Relaxed structures from a DFT study of interstitial H in amorphous In-Si oxide (In:Si = 5:1)

They can include metastable forms and reference structures, such as a clean host or a free molecule. Learned potentials proposed many of the starting structures, and made any amorphous part.

A periodic cell (HIn50O95Si10, charge +1), relaxed in HSE06:
156
Lattice="12.5959 0 0 0 12.5959 0 0 0 12.5959" pbc="T T T"
In 6.357 6.152 0.034
In 7.496 2.993 0.124
O 1.134 6.713 0.095
O 8.121 7.372 0.055
O 2.597 9.158 0.252
In 7.918 9.604 0.251
In 9.262 0.342 0.388
Si 12.421 1.454 0.57
O 2.518 4.015 0.57
O 4.5 7.025 0.553
O 9.979 9.227 0.617
In 4.1 2.61 0.679
O 9.218 4.072 0.779
O 0.016 10.002 0.88
In 10.163 7.071 0.997
In 4.525 9.257 0.986
O 10.931 1.255 1.127
O 5.664 3.892 1.246
O 4.683 11.43 1.263
O 11.815 4.792 1.452
In 1.165 8.28 1.598
O 7.968 1.684 1.729
O 0.781 1.864 1.842
In 1.236 5.058 1.798
O 2.133 11.856 1.806
O 3.92 1.276 2.16
H 5.445 3.994 2.193
Si 3.66 12.308 2.174
O 6.571 6.293 2.339
O 11.786 7.776 2.28
O 7.37 9.456 2.341
O 9.635 11.665 2.252
In 11.025 9.945 2.388
In 10.235 4.169 2.67
O 2.258 6.645 2.715
In 4.442 6.59 2.749
O 9.509 6.28 2.772
O 4.457 8.7 2.927
Si 7.769 2.024 3.294
In 7.897 7.692 3.27
Si 0.457 2.334 3.353
In 8.003 11.146 3.433
O 1.468 9.234 3.478
O 11.441 2.293 3.587
O 11.993 11.423 3.554
O 1.048 3.804 3.699
O 4.696 4.765 3.691
In 1.401 11.245 3.732
In 10.596 0.32 3.786
O 6.271 2.299 3.786
O 8.515 3.477 3.757
O 3.605 11.819 3.752
O 9.789 8.85 3.854
O 6.165 11.817 3.89
O 8.541 0.899 4.145
In 6.78 4.764 4.098
In 11.067 6.944 4.11
In 4.953 10.172 4.245
O 1.183 1.191 4.328
O 10.984 4.781 4.636
In 2.157 7.757 4.694
In 5.271 0.796 4.874
O 7.654 6.501 4.936
O 0.394 6.689 5.064
O 4.046 7.006 5.12
O 9.111 11.294 5.2
O 6.431 9.377 5.406
Si 2.117 0.973 5.65
O 3.554 1.687 5.674
In 0.442 4.643 5.7
O 3.424 9.667 5.711
O 10.606 0.992 5.822
In 10.049 3.266 5.818
In 4.199 4.997 5.771
O 2.039 11.911 5.802
In 10.004 9.594 5.862
O 6.094 4.264 6.015
O 10.628 7.525 6.131
O 12.1 9.955 6.156
In 8.567 0.288 6.483
O 6.491 0.997 6.568
O 2.424 4.345 6.568
In 8.738 6.791 6.642
O 4.554 11.824 6.61
Si 3.179 10.998 6.659
O 11.905 3.241 6.845
Si 6.923 9.575 6.92
O 1.413 1.519 6.985
In 4.157 8.026 7.011
O 8.305 8.733 7.01
O 9.318 4.886 7.084
O 2.093 7.601 7.056
In 12.549 7.614 7.052
O 8.745 2.374 7.17
In 11.961 1.094 7.33
In 6.703 2.939 7.44
O 7.302 11.035 7.517
Si 11.927 10.362 7.726
O 0.133 5.666 7.784
In 2.961 2.624 7.947
O 4.308 6.121 7.853
O 5.791 8.909 7.928
O 10.337 10.155 7.977
O 2.756 10.594 8.111
O 12.38 11.837 8.205
In 5.785 12.413 8.282
O 9.229 0.068 8.486
In 2.227 5.809 8.505
O 0.104 9.148 8.471
O 4.805 3.482 8.598
Si 8.87 4.911 8.665
O 7.306 4.539 8.776
In 12.053 3.878 8.87
O 9.031 6.508 8.92
O 1.642 3.716 9.114
O 4.041 0.968 9.168
O 6.911 1.603 9.191
O 11.431 1.768 9.252
In 9.026 10.897 9.42
In 9.133 1.854 9.472
O 9.86 3.969 9.543
In 5.411 5.452 9.536
In 1.923 9.37 9.505
O 1.546 0.888 9.862
O 1.464 7.298 9.949
O 5.907 11.299 10.01
In 5.815 9.127 10.132
O 3.762 8.629 10.195
In 12.319 0.036 10.273
In 5.457 2.485 10.353
Si 3.002 0.773 10.453
O 3.368 5.379 10.484
O 8.122 9.383 10.465
O 6.264 7.024 10.582
O 11.002 8.349 10.607
O 12.464 4.775 10.727
In 9.032 7.497 10.695
O 0.718 10.58 10.765
In 12.354 6.828 11.018
O 10.48 11.655 10.968
In 1.798 3.836 11.214
O 3.321 2.241 11.253
O 6.312 4.285 11.387
O 8.914 1.898 11.54
O 3.372 12.167 11.467
In 3.014 7.17 11.571
In 11.434 9.979 11.745
O 10.447 6.131 11.803
In 5.718 11.964 11.997
O 12.491 2.665 12.083
O 5.773 1.535 12.19
In 10.915 4.07 12.161
O 5.91 9.669 12.192
O 0.326 0.153 12.353
In 1.728 11.12 12.52
O 7.738 11.665 12.574

A periodic cell (HIn50O95Si10, charge +1), relaxed in r2SCAN:
156
Lattice="12.5959 0 0 0 12.5959 0 0 0 12.5959" pbc="T T T"
O 7.845 11.698 0.036
O 8.092 7.34 0.126
O 1.047 3.042 0.231
In 7.578 2.986 0.184
In 6.387 6.002 0.205
O 1.16 6.515 0.156
O 2.605 9.103 0.237
In 9.517 0.369 0.278
In 7.941 9.595 0.252
O 11.216 1.922 0.45
O 4.527 7.05 0.544
Si 0.23 1.685 0.63
O 9.977 9.212 0.664
In 4.553 2.705 0.916
O 9.11 4.229 0.877
O 0.036 10.008 0.866
In 10.112 6.985 0.986
In 4.548 9.266 1.02
O 4.778 11.429 1.334
O 6.149 4.023 1.372
O 11.722 4.803 1.442
O 3.177 4.199 1.54
In 1.136 8.229 1.576
O 8.23 1.648 1.754
In 1.179 4.917 1.755
O 2.213 11.805 1.811
O 3.974 1.274 2.219
O 0.622 1.507 2.194
O 11.765 7.743 2.249
O 9.776 11.804 2.195
Si 3.718 12.305 2.2
O 7.33 9.505 2.345
O 6.45 6.434 2.42
In 11.058 9.928 2.388
H 3.564 4.287 2.468
In 10.179 4.242 2.727
In 4.323 6.619 2.709
O 2.153 6.651 2.738
O 9.461 6.327 2.836
O 4.291 8.741 2.977
Si 7.849 2.009 3.285
In 8.015 11.261 3.294
In 7.845 7.739 3.359
O 1.351 9.273 3.446
O 6.285 2.25 3.614
Si 0.295 2.289 3.556
O 12 11.359 3.648
O 11.255 2.279 3.699
O 0.925 3.766 3.737
O 4.446 4.807 3.714
In 1.417 11.282 3.735
O 8.52 3.462 3.828
In 6.577 4.636 3.772
O 3.61 11.861 3.804
O 9.788 8.878 3.865
In 10.583 0.199 3.993
O 6.184 11.815 3.961
In 11.084 6.99 4.123
O 8.51 0.881 4.221
In 4.93 10.188 4.295
O 0.97 1.228 4.634
In 2.159 7.834 4.612
O 11.019 4.847 4.667
In 5.226 0.852 4.818
O 7.503 6.404 4.906
O 9.128 11.292 5.133
O 0.43 6.798 5.18
O 3.948 7.058 5.253
O 6.38 9.286 5.4
O 3.492 1.682 5.718
In 0.413 4.701 5.735
Si 2.059 0.95 5.805
In 10.042 3.235 5.773
O 6.031 4.125 5.824
In 4.208 5.048 5.824
O 3.337 9.652 5.755
In 9.966 9.592 5.898
O 1.995 11.889 5.852
O 10.592 0.905 5.957
O 10.577 7.525 6.139
O 12.05 9.94 6.319
In 8.512 0.265 6.491
In 8.663 6.737 6.537
O 6.424 1.003 6.551
O 2.39 4.399 6.58
O 4.518 11.778 6.646
Si 3.123 10.979 6.721
O 11.912 3.2 6.842
Si 6.887 9.537 6.899
O 9.349 4.866 7.03
O 8.263 8.695 7.008
In 12.481 7.668 7.124
In 4.088 8.05 7.135
O 1.462 1.422 7.221
O 8.726 2.356 7.151
In 11.964 1.077 7.431
In 6.686 2.968 7.381
O 7.289 11.03 7.442
O 2.04 7.753 7.481
O 0.062 5.689 7.838
In 3.001 2.681 7.924
O 4.307 6.108 7.923
Si 11.788 10.365 7.886
O 5.769 8.947 7.963
O 10.184 10.205 8.056
O 2.704 10.63 8.194
In 5.732 12.444 8.276
O 12.327 11.823 8.352
O 9.198 0.063 8.529
O 4.823 3.481 8.575
Si 8.879 4.932 8.599
In 2.192 5.843 8.555
O 7.303 4.579 8.686
O 12.499 9.126 8.664
In 12.008 3.887 8.871
O 9.057 6.523 8.86
O 1.636 3.777 9.063
O 6.925 1.615 9.178
O 4.076 0.976 9.267
O 11.445 1.781 9.353
In 9.12 1.886 9.441
In 8.632 10.917 9.352
O 9.837 3.973 9.493
In 1.85 9.249 9.454
In 5.455 5.443 9.586
O 6.197 11.312 9.978
O 1.6 1.113 10.09
O 1.382 7.211 10.11
O 3.756 8.537 10.134
In 5.818 9.059 10.168
In 12.384 0.074 10.387
In 5.507 2.488 10.385
O 8.118 9.333 10.53
Si 3.083 0.844 10.597
O 3.349 5.306 10.608
O 6.381 7.01 10.603
In 8.933 7.39 10.707
O 10.97 8.215 10.772
O 0.727 10.618 10.777
O 12.38 4.457 10.874
In 1.928 3.749 11.108
In 12.28 6.605 11.129
O 6.231 4.275 11.317
O 10.572 11.819 11.264
O 3.514 2.295 11.423
O 9.025 2.048 11.534
O 3.471 12.168 11.522
In 2.999 7.158 11.621
In 11.405 9.946 11.728
O 10.336 5.969 11.769
In 5.826 11.964 12.031
In 10.736 3.871 12.201
O 5.899 9.722 12.185
O 5.939 1.523 12.262
O 0.554 0.336 12.412
In 1.754 11.102 12.527

A periodic cell (HIn50O95Si10, charge +1), relaxed in HSE06:
156
Lattice="12.5959 0 0 0 12.5959 0 0 0 12.5959" pbc="T T T"
O 1.194 6.567 0.149
O 8.111 7.327 0.064
O 7.833 11.657 0.091
In 7.617 2.997 0.152
O 1.011 3.102 0.166
In 6.342 6.029 0.163
In 9.485 0.354 0.279
O 2.571 9.136 0.271
In 7.925 9.57 0.261
O 11.233 1.954 0.376
Si 0.24 1.728 0.593
O 4.492 7.058 0.584
O 9.976 9.221 0.666
O 9.207 4.176 0.837
In 4.587 2.694 0.915
O 0.036 10.026 0.915
In 10.123 7.051 1.02
In 4.514 9.28 0.992
O 6.181 4.022 1.325
O 4.757 11.435 1.321
O 3.183 4.16 1.534
O 11.792 4.802 1.537
In 1.154 8.243 1.629
O 8.213 1.644 1.737
In 1.238 4.942 1.792
O 2.207 11.804 1.861
O 0.657 1.576 2.146
O 3.97 1.274 2.196
O 9.788 11.807 2.215
Si 3.719 12.311 2.211
O 11.77 7.775 2.279
H 3.604 4.298 2.435
O 6.458 6.428 2.407
O 7.398 9.49 2.363
In 11.051 9.937 2.416
In 10.174 4.229 2.734
O 9.469 6.324 2.82
O 2.16 6.651 2.772
In 4.339 6.672 2.763
O 4.376 8.771 2.943
Si 7.841 2.003 3.265
In 8.036 11.262 3.294
In 7.841 7.72 3.36
Si 0.314 2.283 3.538
O 1.422 9.236 3.515
O 6.279 2.219 3.607
O 11.281 2.246 3.675
O 4.463 4.809 3.673
O 12.011 11.357 3.659
O 8.483 3.471 3.779
O 0.925 3.758 3.774
In 6.577 4.634 3.754
In 1.425 11.242 3.76
O 3.648 11.875 3.814
O 9.792 8.869 3.886
In 10.599 0.202 4.008
O 6.217 11.791 3.983
In 11.049 6.982 4.128
O 8.529 0.895 4.207
In 4.948 10.186 4.285
O 1.008 1.197 4.582
O 10.956 4.806 4.679
In 2.1 7.765 4.734
In 5.244 0.83 4.82
O 7.532 6.391 4.899
O 0.339 6.729 5.14
O 3.985 7.034 5.181
O 9.122 11.3 5.151
O 6.326 9.245 5.443
O 3.508 1.667 5.706
In 0.386 4.671 5.729
Si 2.08 0.936 5.771
In 10.029 3.253 5.818
O 6.005 4.12 5.809
In 4.182 5.019 5.773
O 3.395 9.662 5.754
O 2.015 11.875 5.846
In 9.939 9.592 5.914
O 10.595 0.923 5.967
O 10.553 7.526 6.151
O 12.001 9.956 6.312
In 8.512 0.29 6.478
O 6.435 0.992 6.545
In 8.653 6.726 6.546
O 2.381 4.388 6.553
Si 3.14 10.969 6.725
O 4.509 11.8 6.703
O 11.897 3.207 6.864
Si 6.855 9.5 6.926
O 8.241 8.673 7.019
O 8.701 2.371 7.139
O 9.346 4.891 7.086
O 2.02 7.638 7.149
In 12.453 7.651 7.11
In 4.101 8.03 7.065
O 1.455 1.426 7.169
In 11.973 1.077 7.432
In 6.661 2.971 7.371
O 7.258 10.99 7.457
O 0.038 5.687 7.834
In 2.976 2.668 7.923
O 4.257 6.123 7.922
Si 11.787 10.359 7.885
O 5.749 8.896 7.994
O 10.193 10.157 8.098
O 2.683 10.561 8.164
In 5.741 12.454 8.295
O 12.296 11.822 8.363
O 9.143 0.043 8.519
In 2.162 5.839 8.468
O 4.79 3.468 8.567
Si 8.838 4.931 8.643
O 12.578 9.132 8.606
O 7.257 4.604 8.656
In 11.976 3.893 8.881
O 9.018 6.51 8.947
O 1.625 3.785 9.043
O 6.897 1.63 9.146
O 4.08 0.964 9.277
O 11.431 1.78 9.337
In 8.577 10.875 9.294
In 9.097 1.857 9.453
O 9.787 3.946 9.515
In 5.399 5.417 9.583
In 1.842 9.341 9.556
O 1.6 1.087 10.036
O 1.437 7.233 10.015
O 6.206 11.309 9.99
O 3.713 8.639 10.223
In 5.792 9.045 10.192
In 12.377 0.1 10.398
In 5.497 2.473 10.383
O 8.116 9.307 10.515
Si 3.07 0.838 10.591
O 3.34 5.312 10.622
O 6.145 6.991 10.685
In 9.101 7.459 10.731
O 12.4 4.533 10.834
O 11.074 8.286 10.755
O 0.714 10.648 10.822
In 1.957 3.773 11.078
In 12.372 6.673 11.116
O 6.234 4.25 11.287
O 10.616 11.85 11.328
O 3.491 2.289 11.405
O 8.885 1.884 11.512
O 3.438 12.163 11.518
In 3.031 7.162 11.611
O 10.467 6.062 11.845
In 11.416 9.992 11.787
In 5.847 11.965 12.043
O 5.913 1.509 12.25
O 5.9 9.719 12.195
In 10.925 3.982 12.297
O 0.596 0.38 12.396
In 1.75 11.137 12.568

A periodic cell (HIn50O95Si10, charge +1), relaxed in r2SCAN:
156
Lattice="12.5959 0 0 0 12.5959 0 0 0 12.5959" pbc="T T T"
O 8.042 7.298 0.039
In 9.59 0.246 0.084
O 1.126 6.645 0.112
In 7.855 9.513 0.149
In 7.539 2.862 0.164
O 2.601 9.132 0.241
O 7.741 11.688 0.167
Si 0.085 1.523 0.449
O 4.493 7.051 0.538
O 11.066 1.728 0.558
O 9.903 9.187 0.606
O 9.266 3.897 0.829
O 2.906 4.131 0.778
O 12.575 9.97 0.872
In 9.993 6.992 1.045
In 4.556 9.311 0.988
O 4.793 11.553 1.286
O 6.385 4.267 1.448
O 11.919 4.633 1.441
In 1.086 8.244 1.59
O 2.21 11.893 1.71
In 1.315 4.991 1.794
O 7.79 1.491 1.901
O 0.817 1.683 1.895
In 4.51 3.328 1.945
O 9.701 11.859 2.066
Si 3.701 12.437 2.126
O 3.964 1.399 2.203
O 7.166 9.731 2.178
O 11.663 7.699 2.264
O 6.456 6.895 2.412
In 10.92 9.917 2.362
In 7.569 11.825 2.352
In 10.381 3.92 2.654
O 2.175 6.686 2.732
O 9.436 5.983 2.758
In 4.351 6.697 2.77
O 4.295 8.828 2.932
In 7.415 5.242 3.188
Si 7.657 2.081 3.412
Si 0.404 2.198 3.36
O 1.354 9.259 3.448
O 11.37 2.11 3.488
O 4.376 4.721 3.496
O 11.925 11.348 3.534
In 7.557 8.312 3.637
In 1.357 11.289 3.61
O 8.474 3.495 3.725
O 1.003 3.662 3.725
O 3.585 11.923 3.719
O 6.104 2.344 3.812
O 9.67 8.768 3.789
In 10.422 0.123 3.948
O 6.235 11.87 3.896
In 10.966 6.821 4.08
In 4.91 10.29 4.215
O 8.44 1.032 4.334
O 1.094 1.05 4.36
O 11 4.653 4.634
In 2.069 7.801 4.693
In 5.156 0.732 4.879
O 7.608 6.568 4.854
H 6 3.414 5.021
O 0.342 6.64 5.051
O 3.996 6.972 5.054
O 9.213 11.335 5.118
O 6.392 9.285 5.272
In 4.109 4.959 5.62
O 3.354 9.573 5.634
Si 2.037 0.891 5.692
O 3.461 1.644 5.691
In 0.397 4.574 5.711
In 10.004 3.176 5.84
O 5.935 3.995 5.828
In 9.987 9.598 5.78
O 2.005 11.83 5.808
O 10.58 1.016 5.865
O 10.572 7.495 6.07
O 12.072 9.876 6.179
In 8.475 0.219 6.428
O 2.39 4.293 6.548
O 4.571 11.652 6.457
O 6.385 0.978 6.557
In 8.692 6.743 6.578
Si 3.146 10.896 6.607
Si 6.887 9.539 6.809
O 11.864 3.183 6.909
O 8.264 8.709 6.896
O 1.344 1.456 7.018
O 9.306 4.842 7
In 12.476 7.545 7.034
In 4.105 7.961 6.997
O 2.047 7.569 7.08
O 8.651 2.322 7.195
In 11.905 1.034 7.393
O 7.265 11.015 7.358
In 6.607 2.877 7.495
Si 11.842 10.273 7.749
O 0.104 5.609 7.786
O 4.304 6.037 7.783
O 5.761 8.901 7.828
In 2.94 2.573 7.947
O 10.251 10.062 7.988
O 2.809 10.489 8.084
O 12.314 11.746 8.222
In 5.73 12.379 8.225
O 9.204 0.003 8.446
In 2.201 5.749 8.5
O 0.026 9.06 8.497
O 4.783 3.42 8.618
O 7.255 4.586 8.616
Si 8.851 4.872 8.58
O 9.043 6.472 8.842
O 3.95 0.767 8.918
In 12.076 3.803 8.919
O 6.839 1.557 9.218
O 1.682 3.708 9.175
O 11.396 1.694 9.337
In 8.831 10.843 9.334
In 9.067 1.82 9.405
In 1.878 9.27 9.447
O 9.78 3.907 9.479
In 5.411 5.404 9.505
O 1.532 0.733 9.809
O 6.164 11.257 9.919
O 1.428 7.209 9.98
O 3.751 8.542 10.098
In 5.792 9.074 10.067
Si 3.029 0.644 10.302
In 12.309 12.535 10.268
In 5.441 2.476 10.486
O 3.424 5.364 10.526
O 6.301 7.01 10.511
O 8.117 9.297 10.478
O 10.963 8.235 10.593
In 8.999 7.357 10.681
O 0.679 10.494 10.741
O 12.336 4.66 10.76
O 3.431 2.079 11.037
O 10.428 11.611 11.048
In 12.297 6.695 11.062
In 2.18 3.749 11.316
O 6.281 4.274 11.319
O 3.451 12.015 11.303
O 8.893 1.81 11.473
In 2.984 7.172 11.59
In 11.406 9.858 11.725
O 10.369 6.027 11.871
In 5.731 12.004 11.901
O 0.553 2.735 12.114
O 5.841 9.736 12.095
O 5.964 1.476 12.22
In 10.984 3.889 12.205
O 0.313 0.081 12.349
In 1.755 11.072 12.455
In 6.291 6.069 12.576

A periodic cell (HIn50O95Si10, charge +1), relaxed in HSE06:
156
Lattice="12.5959 0 0 0 12.5959 0 0 0 12.5959" pbc="T T T"
O 8.039 7.295 0.003
In 9.614 0.246 0.085
O 1.134 6.666 0.109
In 7.852 9.511 0.142
In 7.544 2.844 0.183
O 7.752 11.681 0.171
O 2.586 9.147 0.27
Si 0.127 1.564 0.428
O 11.107 1.738 0.495
O 4.493 7.052 0.538
O 9.898 9.198 0.609
O 9.287 3.86 0.844
O 2.918 4.135 0.79
O 12.567 9.983 0.883
In 4.539 9.314 0.97
In 9.989 7.039 1.06
O 4.784 11.545 1.271
O 6.382 4.262 1.433
O 11.942 4.622 1.474
In 1.077 8.255 1.596
O 2.218 11.89 1.726
In 1.331 4.988 1.797
O 7.765 1.48 1.921
O 0.834 1.711 1.886
In 4.513 3.329 1.944
O 9.708 11.882 2.079
Si 3.712 12.439 2.124
O 3.983 1.398 2.156
O 7.218 9.73 2.179
O 11.657 7.728 2.282
In 7.581 11.822 2.34
O 6.463 6.89 2.423
In 10.91 9.933 2.366
In 10.392 3.911 2.67
O 9.465 5.987 2.742
O 2.174 6.689 2.72
In 4.358 6.699 2.757
O 4.354 8.823 2.912
In 7.45 5.255 3.146
Si 7.655 2.083 3.425
Si 0.413 2.196 3.355
O 1.392 9.257 3.45
O 11.383 2.092 3.47
O 4.345 4.723 3.472
O 11.926 11.345 3.541
In 7.556 8.311 3.639
In 1.356 11.281 3.6
O 8.458 3.507 3.693
O 0.996 3.659 3.74
O 3.613 11.933 3.714
O 6.108 2.331 3.846
O 9.664 8.786 3.799
O 6.249 11.862 3.883
In 10.432 0.127 3.971
In 10.959 6.823 4.079
In 4.922 10.288 4.194
O 1.111 1.045 4.345
O 8.467 1.062 4.351
O 10.976 4.634 4.65
In 2.051 7.774 4.684
O 7.652 6.562 4.832
In 5.183 0.709 4.895
H 5.981 3.402 5.036
O 0.318 6.622 5.031
O 3.979 6.944 5.042
O 9.236 11.361 5.166
O 6.395 9.284 5.269
In 4.069 4.928 5.577
O 3.392 9.575 5.612
Si 2.062 0.88 5.67
O 3.482 1.628 5.671
In 0.39 4.573 5.711
O 5.876 3.966 5.845
In 9.969 9.597 5.786
O 2.023 11.82 5.789
O 10.603 1.04 5.882
In 10.015 3.184 5.886
O 10.569 7.493 6.064
O 12.038 9.876 6.187
In 8.494 0.249 6.441
O 2.38 4.274 6.535
O 4.575 11.653 6.479
O 6.404 0.956 6.572
In 8.7 6.73 6.572
Si 3.159 10.883 6.592
Si 6.865 9.503 6.815
O 11.88 3.192 6.924
O 8.246 8.681 6.898
O 1.365 1.447 6.995
O 9.299 4.851 7.031
In 12.471 7.548 7.02
O 2.024 7.571 6.998
In 4.081 7.944 6.961
O 8.641 2.331 7.198
In 11.939 1.034 7.392
O 7.255 10.966 7.392
In 6.594 2.871 7.499
O 0.108 5.617 7.773
O 4.237 6.053 7.813
O 5.734 8.861 7.819
Si 11.819 10.268 7.756
In 2.924 2.576 7.958
O 10.233 10.048 7.998
O 2.795 10.441 8.05
O 12.284 11.741 8.229
In 5.726 12.377 8.233
In 2.176 5.75 8.493
O 0.023 9.057 8.484
O 9.149 12.591 8.47
O 4.766 3.41 8.626
O 7.216 4.602 8.59
Si 8.813 4.869 8.601
O 3.947 0.758 8.906
In 12.072 3.797 8.922
O 9.01 6.46 8.886
O 6.827 1.564 9.212
O 1.679 3.722 9.184
In 8.725 10.802 9.246
O 11.399 1.69 9.318
In 9.056 1.806 9.426
O 9.723 3.881 9.486
In 5.374 5.396 9.495
In 1.857 9.289 9.459
O 1.541 0.736 9.787
O 6.157 11.241 9.917
O 1.434 7.207 9.961
In 5.752 9.065 10.079
O 3.708 8.604 10.167
Si 3.034 0.638 10.29
In 12.321 12.546 10.274
In 5.455 2.479 10.488
O 6.184 7.011 10.517
O 8.123 9.284 10.472
O 3.412 5.365 10.555
O 11.014 8.244 10.625
O 12.25 4.672 10.734
In 9.073 7.383 10.693
O 0.688 10.505 10.757
O 3.448 2.07 11.019
In 12.323 6.692 11.073
O 10.495 11.648 11.104
In 2.239 3.742 11.323
O 6.275 4.275 11.308
O 3.452 12.017 11.294
O 8.858 1.774 11.485
In 2.985 7.177 11.592
In 11.415 9.882 11.737
O 10.401 6.065 11.922
In 5.747 12.001 11.904
O 0.592 2.803 12.126
O 5.845 9.736 12.1
O 5.977 1.464 12.201
In 11 3.923 12.242
O 0.401 0.138 12.324
In 6.278 6.074 12.533
In 1.767 11.086 12.462

A periodic cell (HIn50O95Si10, charge -1), relaxed in r2SCAN:
156
Lattice="12.5959 0 0 0 12.5959 0 0 0 12.5959" pbc="T T T"
O 1.066 6.579 0.074
O 0.891 2.89 0.173
In 7.439 2.923 0.205
O 8.047 7.311 0.172
O 2.607 9.085 0.233
In 7.944 9.553 0.227
In 9.444 0.384 0.272
In 6.396 5.976 0.322
O 11.103 1.807 0.415
Si 0.116 1.534 0.524
O 4.552 7.062 0.547
O 9.985 9.14 0.608
O 9.022 4.171 0.83
O 3.03 4.356 0.831
O 0.025 9.962 0.825
In 10.153 6.871 0.953
In 4.562 9.296 0.99
O 4.778 11.498 1.283
O 11.576 4.898 1.37
O 6.236 4.096 1.546
In 1.098 4.916 1.542
In 1.105 8.185 1.575
O 2.203 11.735 1.749
O 8.146 1.603 1.757
In 4.383 3.244 2.021
O 0.494 1.186 2.066
O 3.758 1.333 2.088
Si 3.672 12.349 2.126
O 9.731 11.782 2.164
O 11.711 7.748 2.265
O 7.306 9.538 2.299
In 11.022 9.896 2.342
O 6.358 6.527 2.532
In 10.09 4.162 2.658
O 2.079 6.576 2.749
In 4.217 6.602 2.725
O 9.356 6.309 2.803
O 4.263 8.736 2.913
Si 7.714 1.977 3.27
Si 0.24 2.134 3.329
O 0.903 3.601 3.278
In 7.987 11.271 3.273
In 7.799 7.821 3.388
O 6.122 2.146 3.538
O 11.21 2.216 3.533
O 1.377 9.204 3.452
O 11.986 11.357 3.519
O 4.461 4.674 3.649
In 1.399 11.222 3.686
O 3.594 11.854 3.724
O 8.399 3.426 3.795
In 6.7 4.793 3.822
O 9.722 8.878 3.861
In 10.549 0.166 3.97
O 6.159 11.759 3.952
In 10.932 6.991 4.109
O 8.409 0.872 4.215
In 4.892 10.147 4.236
O 0.898 1.211 4.537
O 10.872 4.76 4.573
In 2.031 7.715 4.698
In 5.181 0.731 4.869
O 7.548 6.469 4.954
O 0.221 6.793 5.143
O 3.96 6.995 5.134
O 9.152 11.313 5.086
In 0.298 4.571 5.278
O 6.415 9.239 5.284
O 3.448 1.701 5.442
Si 2.044 1 5.684
O 3.311 9.624 5.703
In 9.986 3.219 5.837
O 6.143 4.146 5.82
O 1.986 11.921 5.804
O 10.555 0.979 5.901
In 4.346 5.071 5.867
In 9.952 9.604 5.888
O 11.987 10.15 6.089
O 10.53 7.53 6.182
H 2.037 4.044 6.348
In 8.468 0.25 6.469
O 6.384 1.04 6.548
O 4.51 11.781 6.535
In 8.622 6.783 6.648
Si 3.117 10.984 6.637
Si 6.861 9.587 6.799
O 11.826 3.261 6.953
O 2.814 4.182 6.95
O 9.293 4.856 7.008
O 8.242 8.77 7.012
O 1.465 1.539 7.087
In 4.054 8.037 7.094
O 8.668 2.324 7.193
O 2.033 7.407 7.206
In 12.417 7.405 7.197
O 7.221 11.105 7.233
In 11.971 1.132 7.367
In 6.619 2.947 7.45
Si 11.898 10.379 7.684
O 5.722 9.025 7.848
O 4.436 6.143 7.892
O 10.323 10.142 8.039
O 2.75 10.564 8.105
O 12.383 11.838 8.203
In 5.788 12.395 8.247
In 2.949 2.477 8.304
O 0.124 9.142 8.346
O 9.152 0.007 8.499
Si 8.886 4.886 8.594
O 12.485 5.854 8.563
O 4.832 3.448 8.72
O 7.309 4.547 8.72
In 2.265 5.801 8.694
O 9.055 6.488 8.829
In 12.068 3.79 9.006
O 4.052 0.759 9.093
O 6.885 1.585 9.203
O 11.411 1.689 9.345
O 1.67 3.77 9.332
In 9.067 1.842 9.423
O 9.82 3.922 9.494
In 1.905 9.307 9.483
In 9.049 10.893 9.542
In 5.517 5.46 9.619
O 1.61 0.846 9.817
O 6.102 11.272 9.956
O 1.474 7.325 10.116
O 3.809 8.558 10.097
In 5.853 9.116 10.091
In 12.352 12.559 10.252
Si 3.065 0.647 10.439
O 6.513 7.091 10.45
In 5.504 2.477 10.501
O 10.939 8.209 10.545
O 8.161 9.354 10.53
O 3.464 5.41 10.555
In 8.825 7.35 10.69
O 0.685 10.536 10.719
In 12.207 6.535 10.773
O 12.302 4.404 10.992
O 3.467 2.111 11.126
O 10.512 11.635 11.075
In 2.239 3.79 11.444
O 6.269 4.333 11.41
O 3.406 11.998 11.405
O 8.978 2.047 11.513
In 2.998 7.197 11.648
O 10.24 5.995 11.664
In 11.423 9.8 11.691
In 5.85 11.962 11.986
In 10.619 3.845 12.119
O 0.45 0.223 12.248
O 6.016 1.438 12.204
O 5.914 9.717 12.159
In 1.723 11.051 12.476
O 7.888 11.649 12.551
